## triclinic Mg₇HgCd₈Te₄Se₁₂(121̄) slab in P1
r²SCAN results
surface energy σ: 0.38 J m⁻²

## tetragonal AgCuHgSnSe₄(101) slab in I4̄
r²SCAN results
surface energy σ: 0.28 J m⁻²

## Co5Os11 in P4/mmm, (101) surface
r²SCAN results
surface energy σ: 2.57 J m⁻²

## tetragonal RbCeCuTe₄(001) slab in P4/nmm
r²SCAN+rVV10 results
surface energy σ: 0.39 J m⁻²

## tetragonal CaPd₂Ag(100) slab in I4/mmm
PBEsol results
surface energy σ: 1.09 J m⁻²

## tetragonal Mg₄Ga₈Sn₃SiN₁₆(100) slab in I4̄m2
r²SCAN results
surface energy σ: 1.90 J m⁻²

## Zr6CN2 in P42/mnm, (113) surface
r²SCAN results
surface energy σ: 2.13 J m⁻²

## orthorhombic USn₂(010) slab in Cmmm
r²SCAN results
surface energy σ: 0.92 J m⁻²

## orthorhombic PbMg₁₁Zn₂₄O₃₆(110) slab in Fmm2
r²SCAN results
remark: may be polar
surface energy σ: 2.01 J m⁻²

## Sc2Ti2O7 in C2/m, (021) surface
r²SCAN results
surface energy σ: 1.12 J m⁻²

## monoclinic Ba(SCN)₂(111̄) slab in C2/c
r²SCAN results
surface energy σ: 0.19 J m⁻²

## orthorhombic TiW₂Re(010) slab in Immm
r²SCAN results
surface energy σ: 3.29 J m⁻²

## monoclinic Sb₃Se₄(101) slab in C2/m
r²SCAN+D4 results
remark: perhaps lowered by a distortion
surface energy σ: 0.08 J m⁻²

## BaLaCuSe3 in Pnma, (012) surface
r²SCAN+rVV10 results
surface energy σ: 0.68 J m⁻²

## monoclinic K₂Hf₃Se₆(101̄) slab in C2/m
r²SCAN results
surface energy σ: 0.32 J m⁻²

## triclinic VS₂I₂(001) slab in P1̄
r²SCAN+D4 results
surface energy σ: 0.09 J m⁻²